First-principles data

crystal & symmetry & functional & remark & ΔE$_f$ [eV/atom] & expt. \\
\hline
Ni3PtSi4 & Pm & GGA-PBEsol & - & -0.62 & - \\
Cs4Tl4Te4SeS & P-1 & r²SCAN & - & -0.79 & - \\
AgAuNi6In2 & Cm & TM & doubtful: it includes the strain energy of another functional's geometry & 0.04 & - \\
V$_4$AgS$_8$ & I$\bar{4}$m2 & r²SCAN & - & -0.89 & - \\
Co3Ni3Cu & P63/m & mBEEF & doubtful: it includes the strain energy of another functional's geometry & 0.03 & - \\
Ba2MgAs2 & Cmc21 & HSE06 & - & -1.21 & - \\
Hf2ZrIrAu2Al3 & Amm2 & r2SCAN+SOC & - & -0.87 & - \\
Cu$_2$O (cuprous oxide) & Pn$\bar{3}$m & r²SCAN & - & -0.49 & formation enthalpy = -166.7 kJ/mol (cubic, 298 K) \\